Crystal & Space group & System & Theory & Remark & Result \\
\hline
(001) LaO3Ti surface & C2/m, no. 12 & 11.7 Å thick & HSE & - & CBM depth below vacuum 2.5 eV \\
La3N6V2 & I4/mmm, no. 139 & - & HSEsol & - & DOS near EF (about ±0.4 eV) 0.160 states/eV per atom \\
FePd14Ta & P4/mmm, no. 123 & In-on-Pd substitution (site 4 of 5), substitution level 1/28 & GGA-PBEsol & - & substitution energy E_sub -0.5 eV \\
InPdTi2 & P4/mmm, no. 123 & - & HSE12s & - & DOS near EF (about ±0.4 eV) 0.878 states/eV per atom \\
N3WY & Cmcm, no. 63 & neutral native W interstitial, 30-atom host supercell & B3PW91 & - & computed energy gap between occupied and unoccupied states 1.400 eV \\
Ac2FeN3 & Immm & Ru substituting for Fe, 1 in 6 & HSE & - & total spin moment per cell 2 Bohr magnetons; max. atomic spin moment ms 2.820 Bohr magnetons \\
Ta3Te2Se4 & Cm & - & r²SCAN & doubtful: it includes the strain energy of another functional's geometry & formation enthalpy -0.7 eV per atom \\
BaGaPt & P2_13, no. 198 & - & HSE & - & DOS near EF (about ±0.4 eV) 0.519 states/eV per atom \\
(010) Ca2RuSi2 surface & C2/m, no. 12 & 6.4 Å thick & r²SCAN & - & E_vac − EF 3.6 eV \\
InRh3 & I4/mmm, no. 139 & - & HSE & - & DOS near EF (about ±0.4 eV) 0.539 states/eV per atom \\
CaP2Sn2 & R-3m, no. 166 & - & optB88-vdW & - & DOS near EF (about ±0.4 eV) 0.118 states/eV per atom \\
Al5As5In2P2 & R3m, no. 160 & S-on-As substitution (site 1 of 5), substitution level 1/20 & DFT-LDA & doubtful: it includes the strain energy of another functional's geometry & substitution energy E_sub -0.1 eV \\
AlBa2 & I4/mmm, no. 139 & - & r²SCAN+SOC & - & DOS near EF (about ±0.4 eV) 0.833 states/eV per atom \\
Ru2CoAl3 & Fmmm & Ga substituting for Al (next to 2 Co and 6 Ru), 1 in 12 & r²SCAN & - & unit cell dimension a 5.860 Å; unit cell dimension b 5.861 Å; c 17.72 Å; doped-site bond distance d_avg, averaged over the 8 nearest neighbours 2.550 Å; volume change per atom 0.132 % \\
B2S2O9 & C2 & sheet, 3 layers & rVV10 & - & ionization potential (IP) 9.5 eV \\
WRh4Pt4 & I4/mmm & - & DFT-LDA & - & DOS near EF (about ±0.2 eV) 0.978 states/eV per atom \\
CsMo3Te3 & - & (10-10)-oriented slab, approximately 9 Å thick & r²SCAN & doubtful & E_vac − EF 2.8 eV \\
FeMnNi8Pt2 & C2/m, no. 12 & - & PET-OMat-S (machine-learned potential) & - & formation enthalpy -0.1 eV per atom \\
GaPtRh6 & C2/m, no. 12 & neutral Pt antisite on the Rh site (next to 3 Ga, 1 Pt and 8 Rh), 32-atom host supercell & r²SCAN & - & average nearest-neighbor outward relaxation at the defect site 0.017 Å; maximum atomic displacement in the host lattice 0.027 Å \\
In5P3Sb2 & C2 & (100) surface, 9.7 Å film & DFT-LDA & - & CBM depth below vacuum 3.5 eV \\
Mg9AlPd4Cu2 & P1 & far pair & DFT-LDA & - & DOS near EF (about ±0.4 eV) 0.344 states/eV per atom \\
CdHgMg3SeTe4 & Cm, no. 8 & - & MACE-MPA-0+D3(BJ) (machine-learned potential) & - & polycrystalline transverse sound velocity 1.587 km/s; θD^el 166.3 K \\
AgBi2O6Ru & R3, no. 146 & neutral H interstitial, 30-atom host supercell & HSE & - & computed widest band gap in the vicinity of the Fermi level 0.631 eV; computed energy gap between occupied and unoccupied states 0.631 eV; total spin moment per cell 8 Bohr magnetons; max. atomic spin moment ms 1.720 Bohr magnetons \\
(0001) MnNi3 surface & P6_3/mmc, no. 194 & 4.0 Å thick & PBEsol+DMFT & - & largest paramagnetic-state d-shell local moment at long times 3.850 Bohr magnetons; largest instantaneous d-shell magnetic moment 3.943 Bohr magnetons \\